DFT results

PbCu2(SeO3)2Br2 (Cmcm) by DFT (r2SCAN) → nearest-neighbour Se–O distance 1.71 angstrom, nearest-neighbour Cu–O distance 1.93 angstrom, nearest-neighbour Pb–O distance 2.77 angstrom, nearest-neighbour Pb–Br distance 3.04 angstrom
P5Sc6Se (No. 12) by DFT (r2SCAN) → nearest-neighbour Sc–P distance 2.60 angstrom, nearest-neighbour Sc–Se distance 2.74 angstrom
Ga4Sc3Zn4 (No. 71) by DFT (r2SCAN) → nearest-neighbour Zn–Ga distance 2.42 angstrom, nearest-neighbour Sc–Ga distance 2.93 angstrom, nearest-neighbour Sc–Zn distance 2.95 angstrom
Ba2CrO6W (No. 139) by r2SCAN+U → nearest-neighbour W–O distance 1.92 angstrom, nearest-neighbour Cr–O distance 2.04 angstrom, nearest-neighbour Ba–O distance 2.82 angstrom
Co6Hf3Si2 (No. 229) by DFT (r2SCAN) → nearest-neighbour Co–Si distance 2.35 angstrom, nearest-neighbour Hf–Co distance 2.63 angstrom
Sc6Fe2Ir (Immm) by DFT (r2SCAN) → shortest Fe–Fe bond length 2.12 angstrom, nearest-neighbour Sc–Fe distance 2.61 angstrom, nearest-neighbour Sc–Ir distance 2.66 angstrom
K2PbHgO4 (P2/m) by DFT (r2SCAN) → nearest-neighbour Pb–O distance 2.18 angstrom, nearest-neighbour Hg–O distance 2.37 angstrom, nearest-neighbour K–O distance 2.64 angstrom
Hf5N2Zr3 (No. 72) by DFT (r2SCAN) → nearest-neighbour Hf–N distance 2.22 angstrom, nearest-neighbour Zr–N distance 2.29 angstrom, nearest-neighbour Hf–Zr distance 3.16 angstrom
Cu5Ag (Pmmm) by DFT (r2SCAN) → shortest Cu–Cu bond length 2.50 angstrom, shortest Ag–Ag bond length 2.65 angstrom
Na3Ni5O10 (No. 2) by r2SCAN+U → nearest-neighbour Ni–O distance 1.85 angstrom, nearest-neighbour Na–O distance 2.32 angstrom
At6Li5Na (No. 12) by r2SCAN+rVV10 → nearest-neighbour Li–At distance 3.02 angstrom, nearest-neighbour Na–At distance 3.20 angstrom
W2RuB2 (Immm) by DFT (r2SCAN) → shortest B–B bond length 1.78 angstrom, nearest-neighbour Ru–B distance 2.17 angstrom, nearest-neighbour W–B distance 2.31 angstrom
NiPdPt2 (No. 123) by DFT (r2SCAN) → nearest-neighbour Ni–Pt distance 2.60 angstrom, shortest Pd–Pd bond length 2.74 angstrom
Co5Ga3Ge2 (No. 63) by DFT (r2SCAN) → nearest-neighbour Co–Ga distance 2.39 angstrom, nearest-neighbour Co–Ge distance 2.39 angstrom, shortest Co–Co bond length 2.45 angstrom
BCs3O12Se3 (No. 14) by DFT (r2SCAN) → nearest-neighbour B–O distance 1.44 angstrom, nearest-neighbour Se–O distance 1.61 angstrom, nearest-neighbour Cs–O distance 3.03 angstrom
CuDy3GeS7 (No. 173) by DFT (r2SCAN) → nearest-neighbour Ge–S distance 2.19 angstrom, nearest-neighbour Cu–S distance 2.22 angstrom, nearest-neighbour Dy–S distance 2.73 angstrom
PdRhS4V (No. 74) by DFT (r2SCAN) → nearest-neighbour Pd–S distance 2.31 angstrom, nearest-neighbour Rh–S distance 2.38 angstrom, nearest-neighbour V–S distance 2.39 angstrom
In2La9Sn (No. 123) by DFT (r2SCAN) → shortest La–La bond length 3.56 angstrom, nearest-neighbour La–Sn distance 3.56 angstrom, nearest-neighbour La–In distance 3.59 angstrom
GaKMo2O8 (No. 15) by DFT (r2SCAN) → nearest-neighbour Mo–O distance 1.72 angstrom, nearest-neighbour Ga–O distance 1.94 angstrom, nearest-neighbour K–O distance 2.74 angstrom
La3Ag2Sn (Cmmm) by DFT (r2SCAN) → nearest-neighbour La–Ag distance 3.30 angstrom, nearest-neighbour La–Sn distance 3.35 angstrom
CaMgNp2O8 (No. 65) by DFT (r2SCAN) → nearest-neighbour Np–O distance 1.92 angstrom, nearest-neighbour Mg–O distance 2.14 angstrom, nearest-neighbour Ca–O distance 2.25 angstrom
CFeMgMn2 (No. 123) by DFT (r2SCAN) → nearest-neighbour Fe–C distance 1.93 angstrom, nearest-neighbour Mn–C distance 2.03 angstrom, nearest-neighbour Mg–Mn distance 2.80 angstrom
Rh3YZn2 (No. 191) by DFT (r2SCAN) → nearest-neighbour Rh–Zn distance 2.51 angstrom, nearest-neighbour Y–Zn distance 3.11 angstrom
HgNpS2 (P-3m1) by r2SCAN+rVV10 → nearest-neighbour Np–S distance 2.70 angstrom, nearest-neighbour Hg–S distance 3.52 angstrom
CuRhS2 (No. 11) by DFT (r2SCAN) → nearest-neighbour Cu–S distance 2.14 angstrom, nearest-neighbour Rh–S distance 2.35 angstrom
CsNaMoO4·2H2O (No. 19) by DFT (r2SCAN) → nearest-neighbour O–H distance 0.98 angstrom, nearest-neighbour Mo–O distance 1.77 angstrom, nearest-neighbour Na–O distance 2.37 angstrom, nearest-neighbour Cs–O distance 2.99 angstrom
Ba2PdPaS5 (Cmc21) by r2SCAN+rVV10 → nearest-neighbour Pd–S distance 2.38 angstrom, nearest-neighbour Pa–S distance 2.61 angstrom, nearest-neighbour Ba–S distance 3.03 angstrom
Ti2VMo3 (Cmmm) by DFT (r2SCAN) → nearest-neighbour V–Mo distance 2.60 angstrom, nearest-neighbour Ti–Mo distance 2.68 angstrom
Na4PuMo4O16 (I41/a) by r2SCAN+U → nearest-neighbour Mo–O distance 1.73 angstrom, nearest-neighbour Pu–O distance 2.34 angstrom, nearest-neighbour Na–O distance 2.35 angstrom
Au2Pd3 (No. 11) by DFT (r2SCAN) → nearest-neighbour Pd–Au distance 2.78 angstrom, shortest Pd–Pd bond length 2.78 angstrom
Co3P2Y (No. 59) by DFT (r2SCAN) → nearest-neighbour Co–P distance 2.15 angstrom, nearest-neighbour Y–P distance 2.79 angstrom
Br5La4Rh (No. 12) by r2SCAN+rVV10 → nearest-neighbour La–Rh distance 2.72 angstrom, nearest-neighbour La–Br distance 3.07 angstrom